Simulation summary

Task: estimate the PBEsol result for fluorite-type SiO2 (Fm-3m) (remark: doubtful: it includes the strain energy of another functional's geometry).
Answer: ΔE relative to C2221 1116 meV/atom